Relaxed structures from a DFT study of a free-standing (100) film of 6 cation layers cut from polar orthorhombic (Pca21) ZrO2; polar axis c, 1×2 cell, bare, doped with 1 Ca for Zr and 1 O vacancy per 51 Å² cell

They can include metastable forms, forms that only their symmetry keeps from distorting, and reference structures, such as a clean host or a free molecule. Many lattices were held, and may come from another functional. Learned potentials proposed many of the starting structures, and made any amorphous part.

A film (1 Ca, 47 O and 23 Zr atoms), relaxed in r2SCAN+rVV10:
71
Lattice="5.0622 0 0 0 10.1693 0 0 0 29.3" pbc="T T F"
O 2.433 2.455 7.003
O 2.462 7.579 7.019
O 5.021 5.14 7.106
O 5.002 0.03 7.162
Zr 1.233 3.755 7.924
Zr 1.243 8.837 7.961
Zr 3.699 1.255 8.073
Zr 3.729 6.339 8.055
O 4.834 2.747 8.812
O 4.871 7.811 8.877
O 2.414 5.032 8.955
O 2.392 10.119 9.036
O 2.384 2.5 9.614
O 2.404 7.59 9.629
O 4.846 5.318 9.797
O 4.822 0.262 9.872
Zr 3.698 3.763 10.542
Zr 3.685 8.858 10.579
Zr 1.264 1.238 10.804
Zr 1.233 6.331 10.762
O 0.199 2.874 11.482
O 0.143 7.938 11.555
O 2.579 5.058 11.691
O 2.594 10.133 11.806
O 2.634 2.517 12.211
O 2.582 7.609 12.237
O 0.17 5.414 12.464
O 0.187 0.357 12.563
Zr 1.285 3.781 13.183
Zr 1.262 8.861 13.234
Zr 3.73 6.354 13.422
Zr 3.68 1.246 13.493
O 4.777 2.883 14.157
O 4.761 7.999 14.223
O 2.449 5.052 14.337
O 2.325 10.165 14.507
O 2.316 2.549 14.806
O 2.299 7.63 14.881
O 4.868 5.409 15.079
O 4.763 0.347 15.257
Zr 3.669 3.86 15.776
Zr 3.605 8.885 15.908
Zr 1.29 1.257 16.124
Zr 1.162 6.445 16.156
O 0.062 2.799 16.901
O 4.878 7.76 16.945
O 2.586 5.22 16.967
O 2.755 0.151 17.176
O 2.601 2.686 17.312
O 2.407 7.803 17.622
O 0.083 5.351 17.748
O 0.419 0.443 17.966
Zr 1.371 3.906 18.433
Zr 3.896 1.642 18.548
Zr 3.813 6.587 18.624
Zr 1.691 9.326 18.921
O 2.351 5.366 19.502
O 0.195 7.913 19.546
O 5.027 2.958 19.615
O 3.29 0.117 19.766
O 2.486 2.727 19.861
O 4.749 5.556 20.437
O 2.744 7.795 20.376
O 0.805 -0.001 20.73
Zr 3.601 3.975 21.052
Zr 4.384 8.917 21.065
Zr 1.332 6.416 21.165
Ca 1.121 2.017 21.565
O 2.063 4.831 22.095
O 4.188 2.615 22.252
O 0.272 7.714 22.297

A film (1 Ca, 47 O and 23 Zr atoms), relaxed in r2SCAN+rVV10:
71
Lattice="5.0622 0 0 0 10.1693 0 0 0 29.3" pbc="T T F"
O 2.493 2.472 6.996
O 2.506 7.577 7.015
O 0.016 5.166 7.149
O 0.008 0.069 7.166
Zr 1.299 3.761 7.928
Zr 1.3 8.849 7.951
Zr 3.756 1.274 8.079
Zr 3.77 6.359 8.081
O 4.871 2.794 8.805
O 4.889 7.871 8.841
O 2.451 5.04 9.001
O 2.442 10.129 9.036
O 2.428 2.512 9.601
O 2.443 7.597 9.626
O 4.854 0.317 9.886
O 4.862 5.392 9.865
Zr 3.742 3.776 10.541
Zr 3.747 8.865 10.563
Zr 1.325 1.249 10.809
Zr 1.308 6.34 10.806
O 0.276 2.931 11.459
O 0.265 8.018 11.496
O 2.658 5.061 11.762
O 2.673 10.145 11.807
O 2.696 2.523 12.188
O 2.68 7.614 12.231
O 0.282 0.418 12.585
O 0.268 5.495 12.554
Zr 1.344 3.782 13.177
Zr 1.344 8.868 13.217
Zr 3.728 1.249 13.484
Zr 3.747 6.345 13.486
O 4.769 2.982 14.112
O 4.81 8.052 14.161
O 2.415 5.065 14.435
O 2.382 10.151 14.501
O 2.336 2.538 14.784
O 2.405 7.608 14.887
O 4.808 5.536 15.221
O 4.764 0.432 15.252
Zr 3.695 3.83 15.792
Zr 3.755 8.857 15.906
Zr 1.349 1.219 16.1
Zr 1.283 6.427 16.198
O 0.143 2.854 16.835
O 0.313 8.124 16.863
O 2.742 0.04 17.132
O 2.638 5.125 17.089
O 2.65 2.591 17.316
O 2.733 7.689 17.617
O 0.187 5.427 17.832
O 0.45 0.498 17.966
Zr 1.314 3.757 18.426
Zr 3.815 1.462 18.595
Zr 3.718 6.313 18.778
Zr 1.547 9.118 18.752
O 0.13 7.712 19.527
O 4.918 2.877 19.592
O 2.275 5.146 19.632
O 3.162 10.067 19.685
O 2.387 2.553 19.875
O 2.669 7.588 20.4
O 4.673 5.378 20.587
O 0.689 10.011 20.583
Zr 4.3 8.757 21.008
Zr 3.5 3.782 21.118
Zr 1.269 6.261 21.265
Ca 1.03 1.78 21.526
O 4.075 2.325 22.219
O 2.041 4.704 22.213
O 0.213 7.632 22.304

A film (1 Ca, 47 O and 23 Zr atoms), relaxed in r2SCAN+rVV10:
71
Lattice="5.0622 0 0 0 10.1693 0 0 0 29.3" pbc="T T F"
O 2.51 2.484 7.013
O 2.514 7.58 7.038
O 0.024 0.08 7.182
O 0.027 5.176 7.178
Zr 1.316 3.769 7.949
Zr 1.311 8.857 7.97
Zr 3.772 1.283 8.096
Zr 3.779 6.367 8.108
O 4.886 2.805 8.822
O 4.894 7.885 8.855
O 2.457 5.049 9.036
O 2.455 10.138 9.054
O 2.446 2.519 9.615
O 2.451 7.605 9.65
O 4.867 0.326 9.901
O 4.866 5.411 9.899
Zr 3.756 3.782 10.564
Zr 3.761 8.872 10.581
Zr 1.343 1.255 10.822
Zr 1.324 6.345 10.836
O 0.298 2.944 11.468
O 0.282 8.031 11.507
O 2.679 5.066 11.805
O 2.694 10.15 11.827
O 2.71 2.528 12.199
O 2.688 7.615 12.258
O 0.308 0.428 12.591
O 0.287 5.511 12.592
Zr 1.365 3.787 13.2
Zr 1.346 8.868 13.235
Zr 3.75 1.251 13.488
Zr 3.745 6.335 13.518
O 4.785 2.993 14.104
O 4.794 8.065 14.16
O 2.402 5.068 14.497
O 2.399 10.152 14.52
O 2.388 2.535 14.8
O 2.393 7.611 14.917
O 4.783 0.434 15.237
O 4.788 5.552 15.259
Zr 3.74 3.796 15.84
Zr 3.755 8.868 15.901
Zr 1.383 1.228 16.097
Zr 1.308 6.367 16.22
O 0.325 2.956 16.725
O 0.293 8.095 16.861
O 2.655 5.067 17.139
O 2.705 10.151 17.188
O 2.778 2.507 17.409
O 2.688 7.635 17.649
O 0.343 0.494 17.835
O 0.205 5.407 17.877
Zr 1.332 3.684 18.443
Zr 1.376 9.074 18.623
Zr 3.772 1.276 18.828
Zr 3.682 6.238 18.792
O 0.057 7.7 19.521
O 4.858 2.868 19.569
O 2.242 5.081 19.68
O 2.767 9.997 19.838
O 2.338 2.506 19.967
O 0.184 0.047 20.317
O 2.635 7.48 20.437
O 4.635 5.37 20.643
Zr 4.164 8.701 20.983
Zr 3.47 3.766 21.164
Zr 1.235 6.233 21.307
Ca 0.981 1.676 21.529
O 4.085 2.324 22.261
O 2.058 4.741 22.287
O 0.247 7.749 22.274

A film (1 Ca, 47 O and 23 Zr atoms), relaxed in r2SCAN+rVV10:
71
Lattice="5.0622 0 0 0 10.1693 0 0 0 29.6" pbc="T T F"
O 2.662 1.699 7.029
O 2.663 6.784 7.006
O 0.16 4.414 7.223
O 0.163 9.509 7.232
Zr 1.405 2.946 7.936
Zr 1.411 8.029 7.922
Zr 3.907 0.533 8.149
Zr 3.903 5.615 8.133
O 2.648 4.188 8.788
O 2.65 9.27 8.788
O 5.018 2.064 9.087
O 5.018 7.148 9.068
O 2.473 6.832 9.632
O 2.472 1.751 9.665
O 4.847 4.738 9.974
O 4.845 9.829 9.996
Zr 3.605 3.208 10.574
Zr 3.6 8.287 10.558
Zr 1.06 0.906 10.921
Zr 1.065 5.982 10.894
O 2.322 4.466 11.458
O 2.327 9.557 11.465
O 5.058 2.455 11.88
O 0.002 7.54 11.861
O 2.546 2.06 12.311
O 2.548 7.14 12.255
O 0.202 0.053 12.739
O 0.198 5.123 12.695
Zr 1.463 8.658 13.229
Zr 1.453 3.579 13.255
Zr 3.988 1.326 13.644
Zr 3.984 6.393 13.597
O 2.74 4.844 14.124
O 2.732 9.944 14.151
O 5.056 2.864 14.607
O 5.054 7.952 14.582
O 2.503 7.522 14.892
O 2.495 2.446 14.994
O 4.831 5.539 15.384
O 4.837 0.471 15.472
Zr 3.589 3.985 15.943
Zr 3.59 9.057 15.892
Zr 1.075 6.788 16.276
Zr 1.05 1.743 16.371
O 2.273 5.217 16.789
O 2.337 0.203 16.855
O 5.041 3.28 17.301
O 0.035 8.386 17.271
O 2.594 7.93 17.515
O 2.534 2.843 17.704
O 0.197 5.934 18.031
O 0.223 0.92 18.283
Zr 1.373 4.345 18.637
Zr 1.53 9.475 18.581
Zr 4.072 7.297 18.903
Zr 3.91 2.159 19.15
O 2.732 5.733 19.372
O 2.587 0.648 19.669
O 0.08 8.815 19.938
O 4.975 3.702 19.972
O 2.596 8.252 20.127
O 2.447 3.379 20.361
O 4.938 6.365 20.685
Zr 3.486 5.022 21.042
O 4.37 1.385 21.288
Ca 1.461 1.677 21.45
Zr 3.726 9.647 21.364
Zr 1.174 7.707 21.662
O 2.279 6.066 22.22
O 1.933 9.688 22.198
O 4.641 8.396 22.594

A film (1 Ca, 47 O and 23 Zr atoms), relaxed in r2SCAN+rVV10:
71
Lattice="5.0622 0 0 0 10.1693 0 0 0 29.4" pbc="T T F"
O 2.573 2.501 7.011
O 2.554 7.556 7.01
O 0.081 0.092 7.157
O 0.072 5.166 7.19
Zr 1.36 8.851 7.935
Zr 1.369 3.767 7.955
Zr 3.831 1.282 8.087
Zr 3.817 6.367 8.102
O 4.949 2.8 8.842
O 4.921 7.901 8.81
O 2.507 10.132 9.008
O 2.498 5.049 9.061
O 2.502 2.518 9.614
O 2.483 7.603 9.617
O 4.91 0.328 9.877
O 4.904 5.43 9.919
Zr 3.802 8.867 10.55
Zr 3.802 3.787 10.567
Zr 1.37 1.268 10.805
Zr 1.396 6.337 10.836
O 0.341 2.963 11.488
O 0.346 8.034 11.46
O 2.747 5.063 11.843
O 2.715 10.151 11.771
O 2.744 2.534 12.201
O 2.764 7.609 12.209
O 0.329 0.43 12.56
O 0.366 5.541 12.622
Zr 1.41 3.789 13.223
Zr 1.392 8.868 13.176
Zr 3.791 1.266 13.471
Zr 3.803 6.342 13.525
O 4.831 3 14.119
O 4.806 8.103 14.117
O 2.436 0 14.44
O 2.458 5.068 14.561
O 2.422 2.534 14.811
O 2.375 7.633 14.81
O 4.816 0.479 15.24
O 4.855 5.551 15.293
Zr 3.716 8.942 15.792
Zr 3.797 3.748 15.895
Zr 1.359 1.348 16.155
Zr 1.456 6.289 16.155
O 0.376 3.036 16.778
O 0.117 7.952 16.88
O 2.62 0.001 17.093
O 2.979 5.153 17.239
O 2.658 7.73 17.361
O 2.859 2.499 17.452
O 0.234 0.411 17.892
O 0.685 5.804 18.028
Zr 3.989 6.588 18.435
Zr 1.354 8.929 18.444
Ca 1.422 3.822 18.645
Zr 3.736 1.288 18.82
O 4.933 8.023 19.59
O 4.911 2.712 19.745
O 2.377 10.167 19.698
O 2.408 7.562 20.062
O 4.471 5.409 20.214
O 2.489 2.498 20.376
O 4.74 0.249 20.648
Zr 0.883 6.567 21.032
Zr 3.829 3.742 21.207
Zr 3.529 8.961 21.241
Zr 1.126 1.347 21.39
O 2.064 5.013 21.474
O 4.784 7.671 22.204
O 2.258 10.116 22.298
O 5.005 2.664 22.39

A film (1 Ca, 47 O and 23 Zr atoms), relaxed in r2SCAN+rVV10:
71
Lattice="5.0622 0 0 0 10.1693 0 0 0 29.4" pbc="T T F"
O 2.52 2.429 7.014
O 2.517 7.508 7.014
O 0.034 0.028 7.172
O 0.033 5.111 7.181
Zr 1.319 8.792 7.947
Zr 1.322 3.707 7.952
Zr 3.781 1.221 8.095
Zr 3.778 6.307 8.099
O 4.893 2.746 8.83
O 4.888 7.834 8.825
O 2.459 4.988 9.046
O 2.461 10.072 9.034
O 2.452 2.457 9.619
O 2.448 7.542 9.619
O 4.867 0.272 9.893
O 4.865 5.361 9.907
Zr 3.761 3.722 10.563
Zr 3.763 8.804 10.559
Zr 1.339 1.196 10.82
Zr 1.348 6.277 10.827
O 0.304 2.896 11.478
O 0.305 7.974 11.473
O 2.695 4.999 11.82
O 2.69 10.085 11.805
O 2.712 2.467 12.209
O 2.721 7.547 12.205
O 0.3 0.37 12.579
O 0.315 5.469 12.606
Zr 1.365 3.728 13.204
Zr 1.361 8.796 13.197
Zr 3.755 1.188 13.488
Zr 3.762 6.289 13.517
O 4.794 2.932 14.12
O 4.781 8.032 14.127
O 2.413 5.013 14.525
O 2.377 10.109 14.487
O 2.366 2.484 14.819
O 2.364 7.561 14.807
O 4.773 0.4 15.244
O 4.799 5.499 15.295
Zr 3.717 3.758 15.829
Zr 3.71 8.804 15.859
Zr 1.361 1.175 16.102
Zr 1.399 6.291 16.219
O 0.269 2.912 16.821
O 0.18 7.966 16.89
O 2.707 10.151 17.111
O 2.787 4.972 17.199
O 2.7 2.477 17.442
O 2.602 7.671 17.395
O 0.288 0.384 17.871
O 0.582 5.496 17.985
Zr 1.301 3.727 18.394
Zr 1.372 8.875 18.512
Zr 3.777 1.274 18.725
Ca 3.855 6.482 18.725
O 4.897 2.856 19.535
O 2.379 0.15 19.678
O 5.06 8.063 19.767
O 2.425 2.833 20.166
O 2.465 7.742 20.266
O 4.908 5.369 20.508
O 4.775 0.435 20.565
Zr 1.247 1.455 21.266
Zr 3.856 3.898 21.256
Zr 1.018 6.744 21.306
Zr 3.673 9.086 21.278
O 2.406 5.27 21.77
O 2.376 0.174 22.266
O 0.047 2.752 22.277
O 4.866 7.904 22.386

A film (1 Ca, 47 O and 23 Zr atoms), relaxed in r2SCAN+rVV10:
71
Lattice="5.0622 0 0 0 10.1693 0 0 0 29.5" pbc="T T F"
O 2.477 2.473 7.007
O 2.478 7.552 6.997
O 5.054 0.073 7.166
O 5.054 5.154 7.164
Zr 1.278 3.752 7.94
Zr 1.282 8.835 7.933
Zr 3.739 1.266 8.088
Zr 3.738 6.35 8.084
O 4.85 2.792 8.82
O 4.851 7.877 8.809
O 2.416 5.033 9.032
O 2.417 10.116 9.025
O 2.408 2.501 9.615
O 2.413 7.585 9.601
O 4.819 0.322 9.891
O 4.823 5.403 9.887
Zr 3.721 8.849 10.548
Zr 3.72 3.767 10.552
Zr 1.295 1.241 10.814
Zr 1.305 6.323 10.806
O 0.274 8.029 11.446
O 0.253 2.935 11.47
O 2.654 5.045 11.807
O 2.647 10.129 11.797
O 2.659 2.511 12.209
O 2.677 7.589 12.19
O 0.262 0.421 12.588
O 0.269 5.509 12.572
Zr 1.313 3.772 13.201
Zr 1.328 8.848 13.182
Zr 3.706 1.242 13.487
Zr 3.707 6.305 13.487
O 4.74 2.983 14.113
O 4.73 8.077 14.071
O 2.355 5.051 14.505
O 2.353 10.14 14.49
O 2.324 2.523 14.828
O 2.342 7.595 14.802
O 4.76 5.53 15.237
O 4.719 0.473 15.267
Zr 3.699 8.859 15.787
Zr 3.701 3.76 15.871
Zr 1.338 6.303 16.138
Zr 1.295 1.291 16.15
O 0.325 8.186 16.684
O 0.215 2.943 16.821
O 2.652 10.116 17.145
O 2.751 5.099 17.156
O 2.749 2.459 17.454
O 2.693 7.617 17.476
O 0.328 5.772 17.881
O 0.314 0.49 17.964
Zr 1.272 8.807 18.46
Zr 3.608 1.107 18.643
Ca 1.335 3.87 18.578
Zr 3.717 6.326 18.743
O 4.719 8.058 19.399
O 2.358 10.105 19.717
O 2.567 5.095 19.92
O 2.755 2.427 20.269
O 2.334 7.624 20.268
O 4.99 5.172 20.425
O 4.826 0.33 20.547
Zr 3.757 8.893 21.191
Zr 1.411 1.159 21.292
Zr 3.662 3.963 21.346
Zr 1.312 6.265 21.369
O 0.216 2.76 21.803
O 4.992 7.603 22.089
O 2.488 10.062 22.337
O 2.504 5.114 22.503

A film (1 Ca, 47 O and 23 Zr atoms), relaxed in r2SCAN+rVV10:
71
Lattice="5.0622 0 0 0 10.1693 0 0 0 29.2" pbc="T T F"
O 5.021 0.065 7.021
O 2.487 2.6 7.018
O 5.018 5.139 7.011
O 2.489 7.689 7.015
Zr 3.754 1.333 7.966
Zr 1.221 3.872 7.96
Zr 3.756 6.413 7.955
Zr 1.225 8.958 7.959
O 2.488 0.062 8.905
O 5.015 2.607 8.916
O 2.486 5.145 8.894
O 5.019 7.688 8.893
O 5.019 0.063 9.636
O 2.486 2.603 9.629
O 5.016 5.147 9.622
O 2.487 7.688 9.631
Zr 1.229 1.328 10.615
Zr 3.762 3.867 10.605
Zr 1.219 6.416 10.604
Zr 3.753 8.959 10.608
O 2.488 0.055 11.616
O 5.03 2.605 11.638
O 2.491 5.14 11.604
O 5.009 7.681 11.601
O 5.022 0.061 12.224
O 2.5 2.598 12.203
O 5.023 5.143 12.198
O 2.475 7.683 12.224
Zr 3.769 1.343 13.243
Zr 1.233 3.87 13.221
Zr 3.752 6.408 13.211
Zr 1.233 8.973 13.245
O 2.461 5.173 14.247
O 5 7.69 14.239
O 2.491 0.089 14.254
O 0.002 2.584 14.318
O 5.036 0.065 14.818
O 2.519 2.641 14.762
O 5.003 5.125 14.764
O 2.477 7.708 14.838
Zr 1.237 1.412 15.827
Zr 1.211 6.353 15.812
Zr 3.808 8.923 15.81
Zr 3.758 3.892 15.9
O 2.543 0.075 16.848
O 0.084 7.751 16.839
O 2.53 5.207 16.871
O 4.969 2.58 17.014
O 2.473 2.547 17.273
O 4.998 5.234 17.319
O 0.011 0.065 17.404
O 2.605 7.755 17.493
Zr 3.656 1.27 18.228
Zr 3.836 6.412 18.416
Zr 1.251 8.95 18.409
Ca 1.28 3.948 18.489
O 2.499 0.096 19.432
O 4.977 7.827 19.429
O 2.604 5.31 19.607
O 2.82 2.593 19.976
O 0.008 0.292 20.078
O 5.058 5.272 20.13
O 2.45 7.862 20.259
Zr 1.527 1.302 20.976
Zr 3.681 4.136 21.039
Zr 3.894 9.035 21.034
Zr 1.295 6.492 21.122
O 0.237 2.825 21.411
O 0.016 7.786 22.044
O 2.692 0.16 22.081
O 2.496 5.256 22.189

A film (1 Ca, 47 O and 23 Zr atoms), relaxed in r2SCAN+rVV10:
71
Lattice="5.0622 0 0 0 10.1693 0 0 0 29.5" pbc="T T F"
O 2.386 2.445 7.028
O 2.395 7.537 7.023
O 4.959 0.037 7.184
O 4.963 5.122 7.164
Zr 1.184 3.729 7.957
Zr 1.191 8.812 7.959
Zr 3.648 1.238 8.105
Zr 3.657 6.322 8.094
O 4.767 2.752 8.845
O 4.779 7.832 8.849
O 2.336 5.01 9.027
O 2.33 10.094 9.046
O 2.318 2.479 9.635
O 2.33 7.564 9.628
O 4.742 0.278 9.904
O 4.753 5.348 9.874
Zr 3.634 3.74 10.57
Zr 3.631 8.827 10.577
Zr 1.206 1.214 10.831
Zr 1.203 6.3 10.81
O 0.151 2.882 11.511
O 0.156 7.976 11.5
O 2.545 5.025 11.788
O 2.548 10.104 11.815
O 2.585 2.493 12.222
O 2.573 7.571 12.224
O 0.146 5.446 12.546
O 0.156 0.37 12.597
Zr 1.226 3.752 13.212
Zr 1.226 8.823 13.214
Zr 3.627 1.224 13.51
Zr 3.634 6.295 13.492
O 4.656 8.025 14.149
O 4.716 2.885 14.209
O 2.315 5.028 14.466
O 2.257 10.14 14.502
O 2.253 2.518 14.79
O 2.217 7.587 14.849
O 4.753 5.429 15.176
O 4.669 0.369 15.297
Zr 3.573 8.825 15.832
Zr 3.58 3.81 15.854
Zr 1.236 1.272 16.119
Zr 1.177 6.329 16.224
O 4.945 7.851 16.915
O 4.972 2.726 17.007
O 2.69 0.07 17.138
O 2.716 5.254 17.082
O 2.463 2.606 17.283
O 2.422 7.768 17.535
O 0.223 5.472 17.878
O 0.434 0.423 18.023
Zr 3.78 1.459 18.288
Zr 3.808 6.594 18.527
Ca 1.427 3.919 18.745
Zr 1.576 9.122 18.872
O 0.241 7.69 19.619
O 3.163 0.027 19.706
O 2.887 5.26 19.806
O 3.261 2.566 19.945
O 2.766 7.792 20.273
O 0.732 0.034 20.758
O 0.498 4.584 20.948
Zr 1.504 6.398 21.244
Zr 4.352 8.801 21.277
Zr 2.38 1.124 21.395
Zr 3.644 4.16 21.421
O 0.339 7.551 22.329
O 2.88 5.682 22.408
O 3.292 9.988 22.447
O 2.78 2.71 22.477

A film (1 Ca, 47 O and 23 Zr atoms), relaxed in r2SCAN+rVV10:
71
Lattice="5.0622 0 0 0 10.1693 0 0 0 29.4" pbc="T T F"
O 2.462 2.468 6.981
O 2.467 7.554 6.976
O 5.037 0.062 7.132
O 5.038 5.146 7.128
Zr 1.26 3.749 7.914
Zr 1.267 8.834 7.91
Zr 3.727 1.26 8.056
Zr 3.728 6.344 8.053
O 4.838 2.78 8.799
O 4.85 7.858 8.795
O 2.409 5.029 8.993
O 2.409 10.113 8.993
O 2.39 2.501 9.587
O 2.407 7.581 9.584
O 4.822 5.381 9.845
O 4.82 0.302 9.85
Zr 3.701 3.765 10.526
Zr 3.715 8.845 10.525
Zr 1.283 1.233 10.782
Zr 1.28 6.324 10.775
O 0.255 8.014 11.441
O 0.215 2.902 11.463
O 2.623 5.046 11.764
O 2.635 10.13 11.754
O 2.643 2.513 12.175
O 2.671 7.596 12.181
O 0.226 5.479 12.521
O 0.244 0.396 12.552
Zr 1.284 3.769 13.165
Zr 1.331 8.849 13.166
Zr 3.711 1.256 13.452
Zr 3.695 6.303 13.465
O 4.744 2.96 14.144
O 4.787 8.018 14.102
O 2.361 10.15 14.432
O 2.328 5.062 14.455
O 2.3 2.54 14.76
O 2.368 7.598 14.815
O 4.737 0.41 15.222
O 4.749 5.51 15.187
Zr 3.595 3.829 15.843
Zr 3.749 8.814 15.801
Zr 1.315 1.246 16.051
Zr 1.266 6.369 16.156
O 0.353 8.19 16.808
O 4.97 2.72 16.913
O 2.73 0.008 17.005
O 2.636 5.157 17.118
O 2.475 2.566 17.306
O 2.761 7.675 17.543
O 0.153 5.582 17.746
O 0.531 0.509 17.986
Zr 3.8 1.372 18.236
Ca 1.111 3.83 18.591
Zr 1.459 8.945 18.619
Zr 3.708 6.298 18.761
O 0.076 7.687 19.534
O 3.03 10.089 19.532
O 2.406 5.081 19.831
O 3.597 2.414 19.985
O 2.608 7.675 20.273
O 4.882 5.113 20.492
O 0.616 10.056 20.561
Zr 2.136 1.074 21.09
Zr 1.209 6.447 21.206
Zr 4.154 8.852 21.154
Zr 3.286 4.12 21.351
O 1.702 2.879 21.737
O 3.19 0.029 22.297
O 0.07 7.617 22.297
O 2.465 5.527 22.424

A film (1 Ca, 47 O and 23 Zr atoms), relaxed in r2SCAN+rVV10:
71
Lattice="5.0622 0 0 0 10.1693 0 0 0 29.3" pbc="T T F"
O 5.029 0.376 6.994
O 2.437 7.81 7.027
O 5.005 5.346 7.065
O 2.61 2.868 7.387
Zr 1.191 9.206 7.868
Zr 3.705 6.625 8.023
Zr 1.209 4.19 8.064
Zr 3.858 1.518 8.189
O 4.981 7.955 8.706
O 2.474 0.204 8.918
O 0.22 2.763 9.066
O 2.655 5.164 9.145
O 5.037 0.182 9.559
O 0.147 5.333 9.683
O 2.614 7.695 9.679
O 3.02 2.398 10.327
Zr 3.928 8.983 10.61
Zr 1.304 1.243 10.669
Zr 4.153 3.998 10.785
Zr 1.561 6.35 10.812
O 0.275 7.833 11.394
O 0.593 2.867 11.719
O 2.577 10.141 11.665
O 2.666 4.909 11.927
O 0.137 0.14 12.133
O 0.119 5.409 12.311
O 2.673 7.573 12.268
Zr 1.304 8.929 13.111
Ca 3.672 1.222 13.341
Zr 1.084 3.998 13.514
Zr 3.746 6.353 13.535
O 4.445 3.159 13.992
O 4.872 7.98 14.098
O 2.23 10.071 14.508
O 2.438 5.139 14.576
O 2.115 2.572 14.739
O 2.5 7.565 14.92
O 4.986 5.349 15.048
O 4.746 0.395 15.14
Zr 3.633 3.701 15.818
Zr 3.738 8.932 15.828
Zr 1.29 1.152 16.055
Zr 1.368 6.351 16.173
O 0.198 2.902 16.694
O 0.221 7.994 16.77
O 2.691 5.046 17.121
O 2.642 10.112 17.122
O 2.61 2.472 17.45
O 2.594 7.562 17.621
O 0.209 0.337 17.799
O 0.234 5.432 17.817
Zr 1.255 3.745 18.46
Zr 1.247 8.852 18.539
Zr 3.687 1.188 18.727
Zr 3.7 6.257 18.788
O 4.79 2.822 19.388
O 4.841 7.851 19.475
O 2.361 4.991 19.697
O 2.421 10.078 19.704
O 2.388 2.435 20.242
O 4.878 0.165 20.438
O 2.433 7.514 20.361
O 4.811 5.279 20.502
Zr 3.702 3.748 21.209
Zr 3.747 8.84 21.246
Zr 1.272 1.153 21.353
Zr 1.252 6.236 21.387
O 5.018 2.536 22.112
O 5.051 7.648 22.184
O 2.44 4.93 22.306
O 2.49 10.074 22.305

A film (1 Ca, 47 O and 23 Zr atoms), relaxed in r2SCAN+rVV10:
71
Lattice="5.0622 0 0 0 10.1693 0 0 0 29.4" pbc="T T F"
O 4.929 5.49 6.999
O 2.346 7.886 7.059
O 4.961 0.405 7.173
O 2.458 2.866 7.353
Zr 1.132 4.284 7.979
Zr 3.653 6.695 8.028
Zr 1.15 9.236 7.991
Zr 3.724 1.6 8.269
O 4.836 8.093 8.808
O 0.005 2.974 8.915
O 2.405 0.212 9.109
O 2.58 5.244 9.085
O 0.073 5.507 9.609
O 2.483 7.783 9.684
O 4.911 0.355 9.81
O 2.835 2.548 10.218
Zr 3.791 9.003 10.645
Zr 4.069 4.113 10.673
Zr 1.303 1.305 10.81
Zr 1.451 6.415 10.846
O 0.328 8.108 11.445
O 0.372 2.906 11.516
O 2.729 0.193 11.922
O 2.658 5.06 11.865
O 0.07 5.542 12.243
O 2.711 7.67 12.272
O 0.288 0.381 12.565
Zr 1.313 8.854 13.263
Ca 1.196 3.895 13.388
Zr 3.72 6.267 13.53
Zr 3.777 1.107 13.665
O 4.391 2.939 13.972
O 4.789 7.987 14.136
O 2.36 10.036 14.611
O 2.493 5.085 14.664
O 2.279 2.366 14.916
O 2.385 7.543 14.9
O 4.928 5.341 15.113
O 4.787 0.323 15.255
Zr 3.676 3.687 15.827
Zr 3.716 8.744 15.931
Zr 1.358 1.125 16.242
Zr 1.379 6.196 16.171
O 0.236 2.854 16.752
O 0.291 7.938 16.789
O 2.696 4.936 17.209
O 2.705 10.024 17.218
O 2.615 2.377 17.615
O 2.681 7.477 17.586
O 0.258 0.265 17.936
O 0.263 5.377 17.875
Zr 1.27 3.683 18.548
Zr 1.298 8.734 18.575
Zr 3.72 6.165 18.838
Zr 3.712 1.095 18.86
O 4.825 2.734 19.485
O 4.833 7.808 19.495
O 2.403 4.895 19.779
O 2.401 9.986 19.796
O 2.442 2.331 20.398
O 2.43 7.426 20.354
O 4.857 5.192 20.541
O 4.844 0.118 20.585
Zr 3.749 3.666 21.303
Zr 3.745 8.747 21.305
Zr 1.288 6.146 21.439
Zr 1.292 1.055 21.468
O 0.01 2.481 22.221
O 0.001 7.548 22.215
O 2.494 4.882 22.382
O 2.483 9.935 22.401

A film (1 Ca, 47 O and 23 Zr atoms), relaxed in r2SCAN+rVV10:
71
Lattice="5.0622 0 0 0 10.1693 0 0 0 29.1" pbc="T T F"
O 4.816 0.069 7.038
O 2.307 2.744 6.989
O 2.324 7.799 7.021
O 4.965 5.263 7.317
Zr 3.54 1.433 7.878
Zr 3.586 6.605 7.997
Zr 1.032 9.046 8.016
Zr 1.139 3.925 8.16
O 2.306 0.182 8.812
O 4.807 2.621 8.886
O 2.573 5.188 9.017
O 5.029 7.594 9.035
O 2.306 2.602 9.566
O 2.533 7.743 9.63
O 4.954 10.121 9.705
O 0.269 4.831 10.209
Zr 3.702 3.62 10.638
Zr 1.265 1.19 10.657
Zr 1.48 6.377 10.688
Zr 3.901 8.77 10.797
O 2.43 10.001 11.565
O 5.056 2.47 11.667
O 4.985 7.249 11.736
O 2.823 5.133 11.761
O 2.608 2.382 12.074
O 2.457 7.608 12.265
O 4.986 10.027 12.29
Ca 1.322 3.771 13.241
Zr 3.866 1.347 13.304
Zr 1.317 8.972 13.373
Zr 3.674 6.471 13.489
O 0.008 7.697 14.336
O 2.678 10.149 14.264
O 5.026 2.505 14.42
O 2.496 5.187 14.454
O 4.992 5.167 14.719
O 2.564 2.533 14.851
O 2.551 7.677 14.879
O 0.15 10.163 14.904
Zr 3.781 3.856 15.834
Zr 1.246 1.399 15.934
Zr 1.257 6.323 15.887
Zr 3.853 8.986 15.928
O 2.532 0.06 16.888
O 0.055 7.7 16.906
O 5.045 2.638 16.958
O 2.554 5.124 16.953
O 0.038 5.174 17.441
O 5.05 0.069 17.526
O 2.506 2.593 17.511
O 2.58 7.694 17.506
Zr 3.792 1.346 18.533
Zr 1.271 3.892 18.521
Zr 3.819 6.416 18.504
Zr 1.288 8.948 18.492
O 2.508 0.083 19.489
O 0.002 2.619 19.508
O 2.544 5.163 19.501
O 0.007 7.703 19.487
O 5.038 0.09 20.237
O 2.533 2.622 20.223
O 0.011 5.157 20.184
O 2.532 7.708 20.211
Zr 1.271 6.433 21.149
Zr 1.259 1.35 21.164
Zr 3.803 3.895 21.157
Zr 3.794 8.973 21.166
O 2.523 0.073 22.105
O 0.004 2.634 22.111
O 2.537 5.168 22.101
O 5.061 7.692 22.099
